Computed values

- Ag2ZnGeTe2Se2 (space group #1): vdW-DF-C09 mh* (harmonic average over directions) 0.169 m_0
- NaAlSe2 (space group #160): DFT-r2SCAN mh* (harmonic average over directions) 0.578 m_0
- BaMgPtO3 (space group C2/m): DFT-r2SCAN (remark: doubtful) mh* (harmonic average over directions) 3.289 m_0
- SnPbSi2O8 (space group #35): mTASK mh* (harmonic average over directions) 1.715 m_0